Simulation summary

Ge (I4/mmm); r²SCAN; mean Bader basin volume (Ge) 24.2 Å³
Li₂MnI₅ (Cm); r2SCAN+U+rVV10; mean Bader basin volume (Li) 4.3 Å³; mean Bader basin volume (Mn) 13.4 Å³; mean Bader basin volume (I) 50.1 Å³
Fe3TiV2(PO4)6 (P1); r2SCAN+U; mean Bader basin volume (Fe) 7.5 Å³; mean Bader basin volume (Ti) 6.8 Å³; mean Bader basin volume (V) 10.2 Å³; mean Bader basin volume (P) 2.8 Å³; mean Bader basin volume (O) 15.0 Å³
CsRbGa₂Br₈ (R3̄); r2SCAN+rVV10; mean Bader basin volume (Cs) 39.5 Å³; mean Bader basin volume (Rb) 30.6 Å³; mean Bader basin volume (Ga) 12.6 Å³; mean Bader basin volume (Br) 42.0 Å³
Sc₅NS₄ (I4/mmm); r²SCAN; mean Bader basin volume (Sc) 10.5 Å³; mean Bader basin volume (N) 17.4 Å³; mean Bader basin volume (S) 24.1 Å³
Ba2SnBi4 (I4/mmm); r2SCAN+rVV10; mean Bader basin volume (Ba) 28.5 Å³; mean Bader basin volume (Sn) 32.2 Å³; mean Bader basin volume (Bi) 41.2 Å³
Cs₂HgNbCl₆ (C2/m); r2SCAN+rVV10; mean Bader basin volume (Cs) 37.4 Å³; mean Bader basin volume (Hg) 45.0 Å³; mean Bader basin volume (Nb) 12.0 Å³; mean Bader basin volume (Cl) 31.0 Å³
BaIrV₂O₈ (P3̄); r²SCAN; mean Bader basin volume (Ba) 24.3 Å³; mean Bader basin volume (Ir) 11.8 Å³; mean Bader basin volume (V) 7.8 Å³; mean Bader basin volume (O) 15.6 Å³